First-principles data

Ag7Cu3 [C2/m], at 12 GPa by r²SCAN+D3(BJ)-ATM -> calculated bandgap 0.00 eV
TaRu2 [P6422], at 4 GPa by r²SCAN -> mean atomic volume 15.1 Å³ per atom
HfNiSi3 [P2/m], -1.6% biaxial strain in the (100) plane by r²SCAN -> longest Ni–neighbour distance in the first coordination sphere 2.257 Å, lattice strain perpendicular to the (100) planes 1.221 %
Li2MnZrSe4 [P2/m], spins alternating (001) planes by GGA-PBEsol -> mean atomic volume 19.6 Å³ per atom
PbZn3Te4 [I-42m] by GGA-PBEsol -> calculated bandgap 0.37 eV
rhombohedral BTO [R3m] by QSGW -> calculated lowest direct band-gap energy E_dir 5.298 eV [lab value: BaTiO3 (tetragonal, P4mm): smallest direct gap = 3.13 eV (single crystal, 298 K, from k^2 extrapolation, optical absorption edge)]
Cu4HfGeO8 [C2/m] by GGA-PBEsol -> mean atomic volume 10.7 Å³ per atom
Hf2MoPt [P4/mmm] by optB88-vdW -> B0 175 GPa
ordered In0.875Ga0.125As0.5P0.5 [Pm] by PET-OMat-S (machine-learned potential) -> Debye temperature ΘD from the average sound velocity 267.8 K
C16H8Br2P2O2 [P21/c] by HSE06+D3 (remark: doubtful: the cells may differ in a second way, such as a distortion that only some of them made, so their differences needn't come from the stated change) -> calculated lowest direct band-gap energy E_dir 1.547 eV
TiIrCoCu [F-43m], on the lattice of TiIrCoAl by GGA-PBEsol -> mean density of states in a window of roughly ±0.2 eV centred on EF 1.117 states/eV per atom, average band velocity magnitude at EF 2.057 10⁵ m/s, spin polarisation near the Fermi level -53.14 %, polycrystalline shear modulus in the Voigt-Reuss-Hill approximation 44.11 GPa, E_VRH 122.7 GPa, C11 201.1 GPa
C10H6Cl2N2S2 [P-1] by rVV10 -> average electron effective mass 0.87 m0
Co5Pd3 [R3m], no spin by r²SCAN -> mean density of states in a window of roughly ±0.2 eV centred on EF 2.305 states/eV per atom, ΔE vs. the FM-initialized calculation 699.0 meV per Co atom
Cu2VSeS3 [Cm] by LDA+U -> mean density of states in a window of roughly ±0.2 eV centred on EF 0.643 states/eV per atom
Al4ZrGeS10 [Amm2] by GGA-PBEsol -> hole effective mass (harmonic mean over directions) 0.514 m0
Ba2Fe2OSe2Br2 [I4/mmm] by HSE (remark: doubtful) -> calculated bandgap 0.98 eV
AgRbSn2O3 [R-3m] by HSE -> volumetric mass density 5.502 g/cm^3, mean distance to the closest neighbouring atom 2.300 Å, a-axis length 6.025 Å, lattice constant c 13.79 Å, ⟨d⟩ from the Ag site to its 6 NNs 2.882 Å
Zr3PtS6Se2 [P3m1], -4.5% biaxial strain in the (0001) plane, other dimensions held by MACE-MPA-0+D3(BJ) (machine-learned potential) -> E_strained − E_unstrained 53.17 meV per atom, mean in-plane stress σ∥ (positive = tensile) -9.511 GPa
1T-niobium ditelluride [P-3m1] by HSE -> mean density of states in a window of roughly ±0.2 eV centred on EF 0.483 states/eV per atom, average band velocity magnitude at EF 5.915 10⁵ m/s
KAgHgS2 [C2/m], -1.5% biaxial strain in the (010) plane by GGA-PBEsol -> E_strained − E_unstrained 1.502 meV per atom, mean in-plane stress σ∥ (positive = tensile) -0.576 GPa
SbS2 [C2/m] by LAK (remark: doubtful: it includes the strain energy of another functional's geometry) -> ΔEf -0.26 eV atom⁻¹
Sr3Al3Ge2TaO14 [P321] by HSE (remark: doubtful) -> hole effective mass (harmonic mean over directions) 2.854 m0
Hf2CoIr2NiAl2 [P-4m2] by GGA-PBEsol -> calculated bandgap 0.00 eV
CrCu2ZnN [P4/mmm], -4.5% biaxial strain in the (001) plane by GGA-PBEsol -> lattice strain perpendicular to the (001) planes 2.739 %